Calculated properties

RPBE//rev-vdW-DF2 gives adsorbed OH on the (0001) surface of cobalt (lateral cell area: 0.85 nm²) (remark: not checked against measurements) a mean formation energy per adsorbate (1.2 per nm², against H2O(g) and H2(g)) of -0.04 eV, a mean formation energy per adsorbate (4.7 per nm², against H2O(g) and H2(g)) of 0.08 eV, a mean formation energy per adsorbate (7.1 per nm², against H2O(g) and H2(g)) of 0.13 eV and a mean formation energy per adsorbate (9.4 per nm², against H2O(g) and H2(g)) of 0.16 eV. optB88-vdW//rev-vdW-DF2 predicts that adsorbed NH2 on the (111) surface of platinum (lateral cell area: 1.29 nm²) (remark: a forced packing, past saturation; the thin slab's top layer has slid) has a mean formation energy per adsorbate (14.8 per nm², against NH3(g) and H2(g)) of 1.18 eV. rev-vdW-DF2 predicts that the Si-terminated ZrSi2(021) surface with an adsorbed layer of atomic chlorine (lattice constants c < a < b) (lateral cell area: 0.92 nm²) (remark: not checked against measurements; the surface itself rearranges) has a mean formation energy per adsorbate (8.7 per nm², against Cl2(g)) of -2.08 eV. optB88-vdW//rev-vdW-DF2 gives F adlayer on the Al-terminated Al3Ta(110) surface (lateral cell area: 1.4 nm²) (remark: not checked against measurements; the surface itself rearranges; at best metastable in rev-vdW-DF2; lies above a mixture of thinner and denser layers in rev-vdW-DF2; may be far too high, as forms that rebuild the surface were set aside) a mean formation energy per adsorbate (17.2 per nm², against F2(g)) of -4.39 eV. r²SCAN+rVV10//rev-vdW-DF2 predicts that an adlayer of atomic C on Ir(211) (1.09 nm² cell) has a mean formation energy per adsorbate (0.9 per nm², against CH4(g) and H2(g)) of 1.28 eV, a mean formation energy per adsorbate (3.7 per nm², against CH4(g) and H2(g)) of 1.47 eV and a mean formation energy per adsorbate (5.5 per nm², against CH4(g) and H2(g)) of 1.65 eV. RPBE//rev-vdW-DF2 predicts that an adlayer of atomic Ti on Si/Ti-terminated C54-TiSi2(131) (axes a < b < c) (1.11 nm² cell) (remark: not checked against measurements; the surface itself rearranges; lies above a mixture of thinner and denser layers in rev-vdW-DF2) has a mean formation energy per adsorbate (3.6 per nm², against Ti(s)) of 0.35 eV. r²SCAN+rVV10//rev-vdW-DF2 predicts that an adlayer of Me-amd on Ru(0001) (1.02 nm² cell, Me-amd: N,N'-dimethylacetamidinate) (remark: not checked against measurements; a forced packing, past saturation) has a mean formation energy per adsorbate (4.9 per nm², against CH4(g), NH3(g) and H2(g)) of 4.61 eV and a mean formation energy per adsorbate (5.9 per nm², against CH4(g), NH3(g) and H2(g)) of 5.65 eV. r²SCAN+rVV10//rev-vdW-DF2 gives CHC overlayer on CsCl-structured RuSi(110) with both Ru and Si exposed (lateral cell area: 0.97 nm²) (remark: not checked against measurements; the surface itself rearranges; at best metastable in rev-vdW-DF2) a mean formation energy per adsorbate (9.3 per nm², against CH4(g) and H2(g)) of 4.25 eV.